{"formula": "Ga3PAsSb", "sg": "Imm2", "case": "(100) surface, 8.1 Å film", "xc": "LDA", "ionization potential [eV]": 4.81}
{"formula": "ZrO2", "sg": "P42/nmc", "case": "(100) surface, 5.4 Å film", "xc": "HSE06@PBE", "ionization potential [eV]": 5.87}
{"formula": "HfSSe", "sg": "Cm", "case": "ultrathin sheet, 1-layer", "xc": "r²SCAN+D3(BJ)", "ionization potential [eV]": 6.11}
{"formula": "moganite (silica)", "case": "(001) slab, thickness t = 3.4 Å", "xc": "PBEsol", "ionization potential [eV]": 8.41, "measured": "SiO2 (amorphous): ionisation energy = 9.4 eV"}
{"formula": "MnPtSe2S2", "case": "sheet", "xc": "PBE", "ionization potential [eV]": 5.63}
{"formula": "alpha-gallium oxide(0001) surface", "sg": "R-3c", "case": "thickness t = 6.7 Å", "xc": "PBEsol", "ionization potential [eV]": 7.20}
{"formula": "potassium iodide(001) surface", "sg": "Fm-3m", "case": "thickness t = 10.8 Å", "xc": "HSE06@PBE", "ionization potential [eV]": 6.39, "measured": "KI (Fm-3m): ionisation energy = 7.3 eV (photoemission threshold)"}
{"formula": "SnSb2S2Te2", "case": "neutral S on the Te site (S_Te) (next to 3 Sb) in a sheet, 28-atom simulation cell, biaxially strained in-plane by -0.5%", "xc": "optB86b-vdW", "remark": "doubtful", "ionization potential [eV]": 4.74}
{"formula": "aluminum nitride(110) surface", "sg": "Fm-3m", "case": "thickness t = 12.9 Å", "xc": "PBE", "ionization potential [eV]": 4.57, "measured": "AlN (P63mc): ionisation energy = 9.5 eV (air-exposed epitaxial film, unchanged after sputter and anneal, synchrotron ARUPS)"}
{"formula": "ordered Ge0.5Si0.5O2(001) surface", "sg": "P21", "case": "thickness t = 14.1 Å", "xc": "HSE06@PBE", "ionization potential [eV]": 9.51}
{"formula": "CoNiBr4", "sg": "C2/m", "case": "ultrathin sheet, 1-layer", "xc": "rev-vdW-DF2", "remark": "doubtful: the cells may be in different spin or electronic states, so their differences needn't come from the stated change", "ionization potential [eV]": 5.97}
{"formula": "rock-salt sodium iodide(110) surface", "case": "thickness t = 6.8 Å", "xc": "PBE", "ionization potential [eV]": 5.32, "measured": "NaI (Fm-3m): ionisation energy = 7.26 eV (photoelectric threshold)"}